Computed values

formula & symmetry & experiment & method & remark & net moment [μB per atom] \\
\hline
RuNa$_{4}$P$_{4}$H$_{2}$ & P4/mnc & - & DFT (r2SCAN) & the magnetic order is undecided & 0.13 \\
ScLaGe & Pnma & - & DFT (r2SCAN) & - & 0.61 \\
WCrO$_{6}$ & C2/m & - & r2SCAN+rVV10 & - & 0.00 \\
In$_{2}$Se$_{2}$S & R$\bar{3}$m & - & r2SCAN+rVV10 & - & 0.00 \\
TiBa$_{4}$Te$_{2}$O$_{12}$ & R$\bar{3}$m & - & DFT (r2SCAN) & - & 0.00 \\
LiAl2AsS2 & Cmc21 & - & DFT (r2SCAN) & - & 0.00 \\
TiMgO$_{3}$ & P2$_{1}$/c & - & DFT (r2SCAN) & - & 0.00 \\
Sn$_{2}$Rh$_{2}$Na & P4/mbm & - & DFT (r2SCAN) & - & 0.00 \\
Al$_{2}$MgTe$_{4}$ & R$\bar{3}$m & - & HSE06+D3 & - & 0.00 \\
Ta$_{16}$Ba$_{13}$O$_{48}$ & P$\bar{6}$m2 & - & DFT (r2SCAN) & - & 0.00 \\
Tl$_{3}$Se$_{2}$O$_{8}$ & R$\bar{3}$m & - & r2SCAN+rVV10 & - & 0.00 \\
Cs8MnSn8I7O48 & P312 & - & r2SCANh & the magnetic order is undecided & 0.00 \\
Ga$_{4}$Pt$_{17}$Mg$_{3}$ & P422 & - & DFT (r2SCAN) & - & 0.00 \\
Hf$_{4}$Lu$_{2}$SrS$_{12}$ & P$\bar{3}$1m & - & r2SCAN+rVV10 & - & 0.00 \\
Al$_{2}$Ti$_{4}$ON & P$\bar{3}$m1 & - & DFT (r2SCAN) & - & 0.00 \\
Bi$_{3}$Cu$_{4}$Y$_{5}$ & P$\bar{3}$m1 & - & DFT (r2SCAN) & - & 0.00 \\
PtNi & Pm & PtNi (disordered, Fm-3m): saturation moment per atom 0.25 μB (disordered, vibrating sample magnetometer) & DFT (r2SCAN) & the magnetic order is undecided & 0.59 \\
Sc$_{3}$N$_{2}$S & P6$_{3}$/mmc & - & DFT (r2SCAN) & - & 0.00 \\
MgCaSi & P4/nmm & - & DFT (r2SCAN) & - & 0.00 \\
Hf$_{2}$Si$_{2}$Te$_{3}$S$_{4}$ & P$\bar{1}$ & - & r2SCAN+rVV10 & - & 0.00 \\
TcCrYNaO$_{6}$ & P2$_{1}$ & - & hybrid DFT (HSE06) & the magnetic order is undecided & 0.10 \\
Hf$_{8}$CsSb$_{4}$Te$_{8}$ & P$\bar{6}$m2 & - & r2SCAN+rVV10 & - & 0.00 \\
Cd$_{5}$Te$_{4}$Se & I$\bar{4}$ & - & r2SCAN+rVV10 & - & 0.00 \\
Cu$_{2}$SrGeSe$_{4}$ & P3$_{1}$21 & - & r2SCAN+rVV10 & - & 0.00 \\